Simulation summary

Q: What does r2SCAN+rVV10 give for N-doped monoclinic Hf$_{0.5}$Zr$_{0.5}$O$_2$ (P21/c) with N on 3.12% of anion sites and charge-compensating vacancies on 1.56% of O sites (-2% biaxial strain relative to the polar phase's (001) plane, lowest-energy orientation for this phase, one Hf$_{16}$Zr$_{16}$O$_{61}$N$_2$ SQS cell)?
A: The effective coordination number around Hf is 6.5, the mean bond distance of Hf to its bonded neighbours is 2.106 angstrom, the effective coordination number around Zr is 6.6, the mean bond distance of Zr to its bonded neighbours is 2.123 angstrom, the effective coordination number around O is 3.4 and the mean bond distance of O to its bonded neighbours is 2.114 angstrom.

Task: estimate the r2SCAN+rVV10 result for S-substituted polar orthorhombic Hf$_{0.5}$Zr$_{0.5}$O$_2$ (Pca2_1) with S on 1.56% of the anion sites (no applied stress, one SQS realization with cell contents Hf$_{16}$Zr$_{16}$O$_{63}$S).
Answer: effective coordination number around Hf 6.7, mean bond distance of Hf to its bonded neighbours 2.136 angstrom, effective coordination number around Zr 6.7, mean bond distance of Zr to its bonded neighbours 2.152 angstrom, effective coordination number around O 3.4 and mean bond distance of O to its bonded neighbours 2.141 angstrom

Task: estimate the r2SCAN+rVV10 result for orthorhombic antipolar Hf$_{0.5}$Zr$_{0.5}$O$_2$ (space group No. 61, Pbca) containing uncompensated oxygen vacancies on 1.56% of the O sublattice (+2% biaxial strain relative to the polar phase's (111) plane, lowest-energy orientation for this phase, one Hf$_{16}$Zr$_{16}$O$_{63}$ SQS cell).
Answer: effective coordination number around Hf 6.8, mean bond distance of Hf to its bonded neighbours 2.150 angstrom, effective coordination number around Zr 6.6, mean bond distance of Zr to its bonded neighbours 2.160 angstrom, effective coordination number around O 3.4 and mean bond distance of O to its bonded neighbours 2.154 angstrom